{"compound": "an adlayer of CO on Hf/N-terminated HfN(100)", "system": "1.03 nm² cell", "method": "harmonic free energies on RPBE//rev-vdW-DF2", "remark": "not checked against measurements; rough, and ignores reactions", "equilibrium coverage at 200 °C and 10 Pa CO [per nm²]": 0.0, "equilibrium coverage at 300 °C and 10 Pa CO [per nm²]": 0.0, "equilibrium coverage at 400 °C and 10 Pa CO [per nm²]": 0.0}
{"compound": "atomic N adlayer on the Sc/Si-terminated ScSi(010) surface (c < a < b)", "system": "1.16 nm² surface supercell", "method": "harmonic free energies on RPBE//rev-vdW-DF2", "remark": "not checked against measurements; rough, and ignores reactions; a lower bound, as no denser layer was counted", "equilibrium coverage at 200 °C and 10 Pa N₂ [per nm²]": 13.8, "equilibrium coverage at 300 °C and 10 Pa N₂ [per nm²]": 13.8, "equilibrium coverage at 400 °C and 10 Pa N₂ [per nm²]": 13.8}
{"compound": "atomic I adlayer on Al-terminated NiAl(100)", "system": "1.0 nm² surface supercell", "method": "harmonic free energies on r²SCAN+rVV10//rev-vdW-DF2", "remark": "not checked against measurements; rough, and ignores reactions", "equilibrium coverage at 200 °C and 10 Pa I2 [per nm²]": 7.0, "equilibrium coverage at 300 °C and 10 Pa I2 [per nm²]": 7.0, "equilibrium coverage at 400 °C and 10 Pa I2 [per nm²]": 7.0}
{"compound": "O adatom layer on the (0001) face of cobalt", "system": "0.85 nm² surface supercell", "method": "harmonic free energies on RPBE//rev-vdW-DF2", "remark": "not checked against measurements; rough, and ignores reactions", "equilibrium coverage at 200 °C and 10 Pa O₂ [per nm²]": 11.8, "equilibrium coverage at 300 °C and 10 Pa O₂ [per nm²]": 11.8, "equilibrium coverage at 400 °C and 10 Pa O₂ [per nm²]": 11.8}
{"compound": "NH₃/ZrSi₂(021) adlayer (Si-terminated substrate, axes c < a < b)", "system": "0.92 nm² surface supercell", "method": "harmonic free energies on optB88-vdW//rev-vdW-DF2", "remark": "not checked against measurements; rough, and ignores reactions", "equilibrium coverage at 200 °C and 10 Pa NH₃ [per nm²]": 0.0, "equilibrium coverage at 300 °C and 10 Pa NH₃ [per nm²]": 0.0, "equilibrium coverage at 400 °C and 10 Pa NH₃ [per nm²]": 0.0}
{"compound": "adlayer of PF₃ on the Si termination of MnP-type RhSi(011) in the b < a < c setting", "system": "1.58 nm² surface supercell", "method": "harmonic free energies on rev-vdW-DF2", "remark": "not checked against measurements; rough, and ignores reactions", "equilibrium coverage at 200 °C and 10 Pa PF₃ [per nm²]": 0.0, "equilibrium coverage at 300 °C and 10 Pa PF₃ [per nm²]": 0.0, "equilibrium coverage at 400 °C and 10 Pa PF₃ [per nm²]": 0.0}
{"compound": "NH₃(ads) on Ru(0001)", "system": "1.02 nm² surface supercell", "method": "harmonic free energies on optB88-vdW//rev-vdW-DF2", "remark": "rough, and ignores reactions", "equilibrium coverage at 200 °C and 10 Pa NH₃ [per nm²]": 1.0, "equilibrium coverage at 300 °C and 10 Pa NH₃ [per nm²]": 0.0, "equilibrium coverage at 400 °C and 10 Pa NH₃ [per nm²]": 0.0}
{"compound": "PF₃(ads) on Pt(111)", "system": "1.29 nm² surface supercell", "method": "harmonic free energies on optB88-vdW//rev-vdW-DF2", "remark": "rough, and ignores reactions", "equilibrium coverage at 200 °C and 10 Pa PF₃ [per nm²]": 3.9, "equilibrium coverage at 300 °C and 10 Pa PF₃ [per nm²]": 3.1, "equilibrium coverage at 400 °C and 10 Pa PF₃ [per nm²]": 0.0}
{"compound": "atomic I adlayer on Si-terminated Mo₅Si₃(110)", "system": "1.01 nm² surface supercell", "method": "harmonic free energies on optB88-vdW//rev-vdW-DF2", "remark": "not checked against measurements; rough, and ignores reactions", "equilibrium coverage at 200 °C and 10 Pa I2 [per nm²]": 7.0, "equilibrium coverage at 300 °C and 10 Pa I2 [per nm²]": 7.0, "equilibrium coverage at 400 °C and 10 Pa I2 [per nm²]": 6.0}
{"compound": "layer of I adatoms on tetragonal MoSi₂(110) with Mo/Si termination", "system": "1.25 nm² surface supercell", "method": "harmonic free energies on r²SCAN+rVV10//rev-vdW-DF2", "remark": "not checked against measurements; rough, and ignores reactions", "equilibrium coverage at 200 °C and 10 Pa I2 [per nm²]": 5.6, "equilibrium coverage at 300 °C and 10 Pa I2 [per nm²]": 5.6, "equilibrium coverage at 400 °C and 10 Pa I2 [per nm²]": 5.6}
{"compound": "an adlayer of atomic I on Ni/Si-terminated NiSi(010) (axes b < a < c)", "system": "1.16 nm² cell", "method": "harmonic free energies on optB88-vdW//rev-vdW-DF2", "remark": "not checked against measurements; rough, and ignores reactions", "equilibrium coverage at 200 °C and 10 Pa I2 [per nm²]": 6.1, "equilibrium coverage at 300 °C and 10 Pa I2 [per nm²]": 6.1, "equilibrium coverage at 400 °C and 10 Pa I2 [per nm²]": 6.1}
{"compound": "PF₃ adlayer on Al-terminated RuAl(100)", "system": "1.07 nm² surface supercell", "method": "harmonic free energies on optB88-vdW//rev-vdW-DF2", "remark": "not checked against measurements; rough, and ignores reactions; a lower bound, as no denser layer was counted", "equilibrium coverage at 200 °C and 10 Pa PF₃ [per nm²]": 2.8, "equilibrium coverage at 300 °C and 10 Pa PF₃ [per nm²]": 2.8}
{"compound": "Si-terminated (210) surface of HfSi (indexed with b < c < a) with a layer of adsorbed Cl atoms", "system": "1.07 nm² surface supercell", "method": "harmonic free energies on RPBE//rev-vdW-DF2", "remark": "not checked against measurements; rough, and ignores reactions; a lower bound, as no denser layer was counted", "equilibrium coverage at 200 °C and 10 Pa Cl₂ [per nm²]": 7.5, "equilibrium coverage at 300 °C and 10 Pa Cl₂ [per nm²]": 7.5, "equilibrium coverage at 400 °C and 10 Pa Cl₂ [per nm²]": 7.5}
{"compound": "NH₃(ads) on Rh(111)", "system": "1.01 nm² surface supercell", "method": "harmonic free energies on rev-vdW-DF2", "remark": "rough, and ignores reactions", "equilibrium coverage at 200 °C and 10 Pa NH₃ [per nm²]": 0.0, "equilibrium coverage at 300 °C and 10 Pa NH₃ [per nm²]": 0.0, "equilibrium coverage at 400 °C and 10 Pa NH₃ [per nm²]": 0.0}
{"compound": "an adlayer of atomic O on Ni(111)", "system": "0.85 nm² cell", "method": "harmonic free energies on optB88-vdW//rev-vdW-DF2", "remark": "not checked against measurements; rough, and ignores reactions", "equilibrium coverage at 400 °C and 10 Pa O₂ [per nm²]": 9.4}
{"compound": "NH₃ adlayer on Al-terminated Al₃Ta(110)", "system": "1.4 nm² surface supercell", "method": "harmonic free energies on optB88-vdW//rev-vdW-DF2", "remark": "not checked against measurements; rough, and ignores reactions", "equilibrium coverage at 200 °C and 10 Pa NH₃ [per nm²]": 0.0, "equilibrium coverage at 300 °C and 10 Pa NH₃ [per nm²]": 0.0, "equilibrium coverage at 400 °C and 10 Pa NH₃ [per nm²]": 0.0}